Computed values

CaSnS3 in R-3, temperature: 600 K / r²SCAN / a-axis lattice thermal conductivity of a single 100 nm grain 1.6 W/(m·K) / intragranular κ_lat along the b axis (grain size 100 nm) 1.6 W/(m·K) / lattice thermal conductivity along the c axis within a single 100 nm grain 1.4 W/(m·K)
Cs4K2CuSi2O8 in P4_2/mnm / r²SCAN / square root of the c-axis mean-square displacement (MSD) of Cs at 298 K 0.129 Å / root-mean-square displacement of cesium perpendicular to the c axis at 298 K 0.145 Å / square root of the c-axis mean-square displacement (MSD) of K at 298 K 0.134 Å / root-mean-square displacement of potassium perpendicular to the c axis at 298 K 0.127 Å / square root of the c-axis mean-square displacement (MSD) of Cu at 298 K 0.096 Å / root-mean-square displacement of copper perpendicular to the c axis at 298 K 0.116 Å